DFT results

When the etch step (*Si)2(*SiCl)SnCl + HCl(g) → (*Si)(*SiCl)SnCl2 + *SiH (HCl breaking the Sn-Si back bond; Sn in place of the reacting Si atom) on Cl/Si(100)-(2×1) with Cl-Si-Si-Cl dimers (1.18 nm² supercell) is calculated with transition-state theory on rev-vdW-DF2//r²SCAN+rVV10 (remark: r2SCAN+rVV10 missed its lab check on barriers; a higher saddle may lie on the way; a lower path may exist), the log10 of the reaction rate per free site in s⁻¹ from the gas phase at 1 Torr and 25 °C is -17.9, the log10 of the reaction rate per free site in s⁻¹ from the gas phase at 1 Torr and 250 °C is -9.0, the log10 of the reaction rate per free site in s⁻¹ from the gas phase at 1 Torr and 600 °C is -4.1, the log base 10 of the per-second reaction rate constant of the adsorbed species at 25 °C is -11.6 and the log base 10 of the per-second reaction rate constant of the adsorbed species at 250 °C is -1.7. We ran transition-state theory on RPBE//r²SCAN+rVV10 on the etch step (*O)3SiH + HCl(g) → (*O)3SiCl + H2(g) (HCl replacing H) on α-cristobalite SiO2(101) with 4.9 Si-H per nm² (1.63 nm² supercell) (remark: r2SCAN+rVV10 missed its lab check on barriers) and found that its log10 of the reaction rate per free site in s⁻¹ from the gas phase at 1 Torr and 25 °C is -29.8, its log10 of the reaction rate per free site in s⁻¹ from the gas phase at 1 Torr and 250 °C is -15.9 and its log10 of the reaction rate per free site in s⁻¹ from the gas phase at 1 Torr and 600 °C is -8.3. We ran transition-state theory on HSE06-D3(BJ)//r²SCAN+rVV10 on the reaction Ge2H6(g) → GeH3* + GeH3* (dissociative adsorption) at the two atoms of one dimer (bare Si and bare Si) on otherwise hydrogen-terminated silicon (001)-(2×1) with one antimony atom just below the adsorption site (surface cell area 2.36 nm²) (remark: r2SCAN+rVV10 missed its lab check on barriers) and found that its log10 of the reaction rate per free site in s⁻¹ from the gas at 1 Torr and 400 °C is 1.4, its log10 of the reaction rate per free site in s⁻¹ from the gas at 1 Torr and 600 °C is 1.6, its log10 of the reaction rate per free site in s⁻¹ from the gas at 1 Torr and 800 °C is 1.8, its log10 of the reaction rate per free site in s⁻¹ from the gas at 1 Torr and 1000 °C is 2.0, its log10[k(400 °C)/s⁻¹], starting from the adsorbed state is 7.8 and its log10[k(600 °C)/s⁻¹], starting from the adsorbed state is 8.9. We ran transition-state theory on rev-vdW-DF2//r²SCAN+rVV10 on the reaction Ga(CH3)3(g) + H* → Ga(CH3)2* + CH4(g) (exchange with a surface group; the molecule's C atom bonds to the surface group's H atom, and the rest of the molecule stays on the surface) at a surface P atom on H-covered 2×2 In₀.₅Ga₀.₅P(001) surface (one H per dimer, 1.28 nm² cell) (remark: not checked against measurements; one random arrangement of the alloy) and found that its log10 of the reaction rate per free site in s⁻¹ from the gas at 1 Torr and 400 °C is -0.5, its log10 of the reaction rate per free site in s⁻¹ from the gas at 1 Torr and 550 °C is -0.3, its log10 of the reaction rate per free site in s⁻¹ from the gas at 1 Torr and 700 °C is -0.2, its log10[k(400 °C)/s⁻¹], starting from the adsorbed state is 6.2, its log10[k(550 °C)/s⁻¹], starting from the adsorbed state is 7.4 and its log10[k(700 °C)/s⁻¹], starting from the adsorbed state is 8.2.